We ran DFT (PBEsol) on NbW3Mo2 (Imma) (remark: without LO-TO splitting) and found that its highest optical phonon frequency at Γ is 265 cm-1. We ran MACE-MPA-0 (machine-learned potential) on Cu1 Lu1 O2 (R-3m) (remark: without LO-TO splitting) and found that its highest optical phonon frequency at Γ is 624 cm-1. We ran DFT (PBEsol) on Au5 Ta1 (Amm2) (remark: without LO-TO splitting) and found that its highest optical phonon frequency at Γ is 153 cm-1. When B6 Cr1 Hf2 (P6/mmm) is calculated with DFT (PBEsol) (remark: without LO-TO splitting), the highest optical phonon frequency at Γ is 932 cm-1. We ran SevenNet-l3i5 (machine-learned potential) on Co3 Zn1 (R-3m) (remark: without LO-TO splitting) and found that its highest optical phonon frequency at Γ is 262 cm-1. We ran PET-OMat-S (machine-learned potential) on Mo3 Ta3 W2 (Immm) (remark: without LO-TO splitting) and found that its highest optical phonon frequency at Γ is 239 cm-1. We ran DFT (PBEsol) on Co1 Cr5 (Cmmm) (remark: doubtful; without LO-TO splitting) and found that its highest optical phonon frequency at Γ is 320 cm-1. We ran PET-OMat-S (machine-learned potential) on Y3NiCu2Al3 (P-62m) (remark: without LO-TO splitting) and found that its highest optical phonon frequency at Γ is 267 cm-1. We ran DFT (PBEsol) on AgIBr2 (C2/m) (remark: without LO-TO splitting) and found that its highest optical phonon frequency at Γ is 167 cm-1. We ran DFT (PBEsol) on Ru6Pt (C2/m) (remark: without LO-TO splitting) and found that its highest optical phonon frequency at Γ is 221 cm-1. We ran DFT (PBEsol) on Ga1 Ge2 Ni2 (Pmmn) (remark: without LO-TO splitting) and found that its highest optical phonon frequency at Γ is 250 cm-1. When Co1 Fe1 Mn2 (R3m) is calculated with DFT (r2SCAN) (remark: doubtful; without LO-TO splitting), the highest optical phonon frequency at Γ is 275 cm-1. We ran MACE-MPA-0 (machine-learned potential) on Ag1 Fe2 Pd8 (C2/m) (remark: without LO-TO splitting) and found that its highest optical phonon frequency at Γ is 203 cm-1. When Al6 Sc2 Zr1 (P6/mmm) is calculated with DFT (PBEsol) (remark: without LO-TO splitting), the highest optical phonon frequency at Γ is 419 cm-1. When C2 Sb1 Sc4 Te1 (P-6m2) is calculated with DFT (PBEsol) (remark: without LO-TO splitting), the highest optical phonon frequency at Γ is 516 cm-1. We ran PET-OMat-S (machine-learned potential) on C3 Hf2 Mo2 (C2/m) (remark: without LO-TO splitting) and found that its highest optical phonon frequency at Γ is 690 cm-1. When Ca1 Mg2 Rh1 (Pnma) is calculated with PET-MAD-S 1.6 (machine-learned potential) (remark: without LO-TO splitting), the highest optical phonon frequency at Γ is 301 cm-1. We ran PET-OMat-S (machine-learned potential) on NbVB (I4/mmm) (remark: without LO-TO splitting) and found that its highest optical phonon frequency at Γ is 521 cm-1. We ran SevenNet-l3i5 (machine-learned potential) on Al1 As2 Hf6 (P-62m) (remark: without LO-TO splitting) and found that its highest optical phonon frequency at Γ is 348 cm-1. We ran DFT (PBEsol) on Ag2 Au5 In3 (C2/c) (remark: without LO-TO splitting) and found that its highest optical phonon frequency at Γ is 160 cm-1. When BaSrPtO3 (C2/m) is calculated with DFT (PBEsol) (remark: without LO-TO splitting), the highest optical phonon frequency at Γ is 621 cm-1. We ran MACE-MPA-0 (machine-learned potential) on NaSrAs (F-43m) (remark: without LO-TO splitting) and found that its highest optical phonon frequency at Γ is 160 cm-1. We ran PET-OMat-S (machine-learned potential) on Y3Te2S2 (C2/m) (remark: without LO-TO splitting) and found that its highest optical phonon frequency at Γ is 266 cm-1. When S2 Se1 Te2 Zn5 (R3m) is calculated with Stillinger-Weber (force field) (remark: without LO-TO splitting), the highest optical phonon frequency at Γ is 440 cm-1.